{"formula": "TiNiPtAl", "sg": "No. 216", "case": "at 8 GPa", "xc": "DFT-HSE06", "density of electronic states g(E) within roughly 0.2 eV on either side of the Fermi level [states/eV per atom]": 0.555, "mean magnitude of the group velocity on the Fermi surface [10⁵ m/s]": 4.227}
{"formula": "Zr6NiGa2", "sg": "No. 189", "xc": "HSE12s", "remark": "doubtful: the k-mesh, or the interpolation on it, may be too coarse", "density of electronic states g(E) within roughly 0.2 eV on either side of the Fermi level [states/eV per atom]": 0.943}
{"formula": "MgScTi", "sg": "P4/nmm", "xc": "HISS", "density of electronic states g(E) within roughly 0.2 eV on either side of the Fermi level [states/eV per atom]": 0.650}
{"formula": "In2Te", "sg": "C2/m", "case": "-4.5% biaxial strain in the (001) plane", "xc": "DFT-HSE06", "density of electronic states g(E) within roughly 0.2 eV on either side of the Fermi level [states/eV per atom]": 0.236}
{"formula": "Hf2RuAu", "sg": "No. 225", "xc": "TM", "density of electronic states g(E) within roughly 0.2 eV on either side of the Fermi level [states/eV per atom]": 0.768, "mean magnitude of the group velocity on the Fermi surface [10⁵ m/s]": 4.856}
{"formula": "CaYPt4In2", "sg": "No. 187", "xc": "HSE12s", "density of electronic states g(E) within roughly 0.2 eV on either side of the Fermi level [states/eV per atom]": 0.460}
{"formula": "Ti3Mn", "sg": "No. 71", "case": "at 3 GPa", "xc": "DFT-HSE06", "density of electronic states g(E) within roughly 0.2 eV on either side of the Fermi level [states/eV per atom]": 0.442, "mean magnitude of the group velocity on the Fermi surface [10⁵ m/s]": 4.311}
{"formula": "AgSb", "sg": "No. 11", "xc": "MS-PBEl", "density of electronic states g(E) within roughly 0.2 eV on either side of the Fermi level [states/eV per atom]": 0.380, "mean magnitude of the group velocity on the Fermi surface [10⁵ m/s]": 10.00}
{"formula": "HfTe", "sg": "No. 186", "xc": "DFT-HSE06", "remark": "doubtful: the k-mesh, or the interpolation on it, may be too coarse", "density of electronic states g(E) within roughly 0.2 eV on either side of the Fermi level [states/eV per atom]": 0.352, "mean magnitude of the group velocity on the Fermi surface [10⁵ m/s]": 2.227}
{"formula": "HfNi6Ge", "sg": "No. 187", "xc": "DFT-r2SCAN", "density of electronic states g(E) within roughly 0.2 eV on either side of the Fermi level [states/eV per atom]": 0.476}
{"formula": "TaInS2", "sg": "No. 187", "case": "uniaxial strain ∥ [0001]: +2.4%, transverse dimensions constant", "xc": "DFT-PBEsol", "density of electronic states g(E) within roughly 0.2 eV on either side of the Fermi level [states/eV per atom]": 0.356, "mean magnitude of the group velocity on the Fermi surface [10⁵ m/s]": 5.221, "polarization-averaged intraband plasma energy [eV]": 3.735, "ωp (basal plane) [eV]": 4.028, "Drude plasma energy ħω_p along the c axis [eV]": 3.063, "(ρλ)_avg over directions [10⁻¹⁶ Ω m²]": 21.68}
{"formula": "MgHfPd2", "sg": "No. 225", "xc": "DFT-HSE06", "density of electronic states g(E) within roughly 0.2 eV on either side of the Fermi level [states/eV per atom]": 0.457, "mean magnitude of the group velocity on the Fermi surface [10⁵ m/s]": 7.426}
{"formula": "Ru3Zn", "sg": "No. 187", "xc": "r²SCAN+rVV10", "density of electronic states g(E) within roughly 0.2 eV on either side of the Fermi level [states/eV per atom]": 0.555, "mean magnitude of the group velocity on the Fermi surface [10⁵ m/s]": 5.252}
{"formula": "Hg2PdCu3", "sg": "No. 164", "xc": "DFT-PBEsol", "density of electronic states g(E) within roughly 0.2 eV on either side of the Fermi level [states/eV per atom]": 0.326}
{"formula": "Nb2Cr3Mo", "sg": "No. 166", "case": "-1% (0001) biaxial strain", "xc": "DFT-r2SCAN", "density of electronic states g(E) within roughly 0.2 eV on either side of the Fermi level [states/eV per atom]": 1.010, "strain energy per atom [meV atom⁻¹]": 2.540, "average in-plane stress (σxx + σyy)/2 (tensile > 0) [GPa]": -3.099}
{"formula": "MoPd3", "sg": "Pmmn", "xc": "DFT-r2SCAN", "density of electronic states g(E) within roughly 0.2 eV on either side of the Fermi level [states/eV per atom]": 0.682, "VRH shear modulus G [GPa]": 82.03, "Hill Young's modulus EH [GPa]": 219.8, "νH": 0.340, "aggregate compressional wave velocity VP [km s⁻¹]": 5.392, "vt (polycrystal) [km s⁻¹]": 2.655}
{"formula": "Ge2Sn", "sg": "No. 44", "xc": "LAK", "density of electronic states g(E) within roughly 0.2 eV on either side of the Fermi level [states/eV per atom]": 0.005}
{"formula": "AlB2-type HfB2", "sg": "P6/mmm", "case": "-1.5% uniaxial strain along [11-20]", "xc": "rev-vdW-DF2", "density of electronic states g(E) within roughly 0.2 eV on either side of the Fermi level [states/eV per atom]": 0.093, "strain energy per atom [meV atom⁻¹]": 4.023, "axial stress under uniaxial loading (tensile positive) [GPa]": -8.895}
{"formula": "MgCoB", "sg": "No. 129", "xc": "DFT-HSE06", "density of electronic states g(E) within roughly 0.2 eV on either side of the Fermi level [states/eV per atom]": 0.155}
{"formula": "Sr2AgAuPd2Si4", "sg": "No. 21", "xc": "rev-vdW-DF2", "density of electronic states g(E) within roughly 0.2 eV on either side of the Fermi level [states/eV per atom]": 0.420}
{"formula": "LaYGa2Al2", "sg": "No. 164", "xc": "rev-vdW-DF2", "density of electronic states g(E) within roughly 0.2 eV on either side of the Fermi level [states/eV per atom]": 0.652}
{"formula": "Pb2Ge2PAs3", "sg": "No. 5", "xc": "DFT-PBEsol", "density of electronic states g(E) within roughly 0.2 eV on either side of the Fermi level [states/eV per atom]": 0.128}
{"formula": "Ni4N", "sg": "No. 221", "case": "(001) in-plane biaxial strain of +2.4%, no out-of-plane cell relaxation", "xc": "DFT (LDA)", "density of electronic states g(E) within roughly 0.2 eV on either side of the Fermi level [states/eV per atom]": 1.715, "spin polarisation near the Fermi level [%]": -53.05, "highest spin magnetic moment among all atomic sites [μB]": 0.650}
{"formula": "TaRuNiCu", "sg": "Pmmm", "case": "-1.6% biaxial strain in the (001) plane", "xc": "DFT-HSE06", "density of electronic states g(E) within roughly 0.2 eV on either side of the Fermi level [states/eV per atom]": 0.116, "strain energy per atom [meV atom⁻¹]": 9.947, "average in-plane stress (σxx + σyy)/2 (tensile > 0) [GPa]": -7.766}